crystal; system; functional; remark; unrelaxed +1 → 0 transition level above the valence band of orthorhombic HfO₂ [eV]; reorganization energy in the final charge state, q = +1 → 0 [eV]; unrelaxed 0 → +1 transition level above the valence band of orthorhombic HfO₂ [eV]; reorganization energy in the final charge state, q = 0 → +1 [eV]; offset ΔQ of the potential energy minima in the configuration coordinate diagram, +1/0 [amu^½ Å]
V_O near the interface of orthorhombic HfO₂ with its (100) face on amorphous SiO₂; site bonded to 2 Hf and 1 Si, 0.3 Å on the orthorhombic HfO₂ side of interface 1; DFT-HSE06; "one site in one model; a metastable level; includes a wider rearrangement of the stack; this method missed its lab check; includes rebonding"; 5.64; 2.78; 0.64; 2.22; 14.5